We ran HSE06 on a carbon-vacancy complex in α-germanium (net magnetization 0 μB (q = 0), 1 μB (q = -1)) (remark: the spin is unsure; may be a broken-symmetry spin state; such values missed their lab check) and found that its effective phonon energy (charge 0, along the 0/-1 configuration coordinate) is 11 meV, its relaxation energy (charge -1, from the geometry of charge 0) is 0.14 eV, its Huang Rhys factor (charge -1, from the geometry of charge 0) is 11 and its effective phonon energy (charge -1, along the 0/-1 configuration coordinate) is 13 meV. When hafnium-site cadmium in baddeleyite-type hafnia (net magnetization 2 μB (q = +2), 1 μB (q = +1)) is calculated with HSE06 (remark: the same atoms are lower as another defect; such values missed their lab check), the effective phonon energy (charge +2, along the +2/+1 configuration coordinate) is 25 meV, the relaxation energy (charge +1, from the geometry of charge +2) is 1.11 eV, the Huang Rhys factor (charge +1, from the geometry of charge +2) is 32, the effective phonon energy (charge +1, along the +2/+1 configuration coordinate) is 29 meV and the emission width at 0 K (electron capture at charge +2) is 0.47 eV. We ran r2SCAN on oxygen-site nitrogen in beta-gallium(III) oxide (space group C2/m) (O site with 4 Ga ligands, mean bond length 2.01 Å, net spin moment 1 μB when the charge is 0 and 0 μB when it is -1, metastable geometry at charge 0) (remark: such values missed their lab check) and found that its effective phonon energy (charge 0, along the 0/-1 configuration coordinate) is 27 meV, its relaxation energy (charge -1, from the geometry of charge 0) is 1.36 eV, its Huang Rhys factor (charge -1, from the geometry of charge 0) is 31, its effective phonon energy (charge -1, along the 0/-1 configuration coordinate) is 40 meV and its emission width at 0 K (electron capture at charge 0) is 0.57 eV. When carbon at an interstitial site in β-silicon nitride (space group P63/m) (M_tot = 1 μ_B at q = +3, M_tot = 0 μ_B at q = +2, metastable state at q = +2) is calculated with r2SCAN (remark: such values missed their lab check), the effective phonon energy (charge +3, along the +3/+2 configuration coordinate) is 65 meV, the relaxation energy (charge +2, from the geometry of charge +3) is 1.58 eV, the Huang Rhys factor (charge +2, from the geometry of charge +3) is 19, the effective phonon energy (charge +2, along the +3/+2 configuration coordinate) is 77 meV and the emission width at 0 K (electron capture at charge +3) is 0.74 eV. We ran r2SCAN on nitrogen-site antimony in wurtzite gallium nitride (net magnetization 1 μB (q = +3), 2 μB (q = +2)) (remark: the spin is unsure; a lower electronic state was found; one charge would lose its carrier to a band; such values missed their lab check) and found that its effective phonon energy (charge +3, along the +3/+2 configuration coordinate) is 22 meV, its relaxation energy (charge +2, from the geometry of charge +3) is 1.81 eV, its Huang Rhys factor (charge +2, from the geometry of charge +3) is 64, its effective phonon energy (charge +2, along the +3/+2 configuration coordinate) is 27 meV and its emission width at 0 K (electron capture at charge +3) is 0.41 eV. We ran HSE06 on a pair made of an aluminum vacancy and aluminum-site beryllium in w-aluminum nitride (M_tot = 1 μ_B at q = +1, M_tot = 0 μ_B at q = 0, metastable state at q = +1) (remark: the same atoms are lower as another defect; may be a broken-symmetry spin state; the spin is unsure; such values missed their lab check) and found that its effective phonon energy (charge +1, along the +1/0 configuration coordinate) is 46 meV, its relaxation energy (charge 0, from the geometry of charge +1) is 1.01 eV, its Huang Rhys factor (charge 0, from the geometry of charge +1) is 15, its effective phonon energy (charge 0, along the +1/0 configuration coordinate) is 63 meV and its emission width at 0 K (electron capture at charge +1) is 0.47 eV.